Simulation summary

Calculations on gaseous S2F2 (name: disulfur difluoride) with G0W0@ωB97X-D3(BJ)//ωB97X-D3(BJ) yield an E_B of occupied level 1 (numbered from the HOMO, degenerate levels grouped) of 10.9 eV, an E_B of occupied level 2 (numbered from the HOMO, degenerate levels grouped) of 11.2 eV, an E_B of occupied level 3 (numbered from the HOMO, degenerate levels grouped) of 12.9 eV, an E_B of occupied level 4 (numbered from the HOMO, degenerate levels grouped) of 15.4 eV, an E_B of occupied level 5 (numbered from the HOMO, degenerate levels grouped) of 16.2 eV and an E_B of occupied level 6 (numbered from the HOMO, degenerate levels grouped) of 16.9 eV. Calculations on gaseous IrF4 (name: iridium tetrafluoride) with G0W0@ωB97X-D3(BJ)//ωB97X-D3(BJ) (remark: not checked against measurements) yield an E_B of occupied level 1 (numbered from the HOMO, degenerate levels grouped) of 12.4 eV, an E_B of occupied level 2 (numbered from the HOMO, degenerate levels grouped) of 12.7 eV, an E_B of occupied level 3 (numbered from the HOMO, degenerate levels grouped) of 13.1 eV, an E_B of occupied level 4 (numbered from the HOMO, degenerate levels grouped) of 13.5 eV, an E_B of occupied level 5 (numbered from the HOMO, degenerate levels grouped) of 14.6 eV and an E_B of occupied level 6 (numbered from the HOMO, degenerate levels grouped) of 14.9 eV. With G0W0@ωB97X-D3(BJ)//ωB97X-D3(BJ), we obtain for gaseous Co(O)H (name: hydridooxocobalt) (remark: not checked against measurements) an E_B of occupied level 1 (numbered from the HOMO, degenerate levels grouped) of 10.9 eV, an E_B of occupied level 2 (numbered from the HOMO, degenerate levels grouped) of 11.2 eV, an E_B of occupied level 3 (numbered from the HOMO, degenerate levels grouped) of 11.9 eV, an E_B of occupied level 4 (numbered from the HOMO, degenerate levels grouped) of 12.1 eV, an E_B of occupied level 5 (numbered from the HOMO, degenerate levels grouped) of 12.3 eV and an E_B of occupied level 6 (numbered from the HOMO, degenerate levels grouped) of 13.6 eV. Calculations on gaseous HfCp2H2 (name: bis(cyclopentadienyl)dihydridohafnium) with G0W0@ωB97X-D3(BJ)//ωB97X-D3(BJ) (remark: not checked against measurements) yield an E_B of occupied level 1 (numbered from the HOMO, degenerate levels grouped) of 9.0 eV, an E_B of occupied level 2 (numbered from the HOMO, degenerate levels grouped) of 9.0 eV, an E_B of occupied level 3 (numbered from the HOMO, degenerate levels grouped) of 9.4 eV, an E_B of occupied level 4 (numbered from the HOMO, degenerate levels grouped) of 9.4 eV, an E_B of occupied level 5 (numbered from the HOMO, degenerate levels grouped) of 9.5 eV and an E_B of occupied level 6 (numbered from the HOMO, degenerate levels grouped) of 9.7 eV.